{"formula": "SrScGaGeO6", "sg": "P21/c", "xc": "DFT-HSE06", "calculated E_g [eV]": 5.44}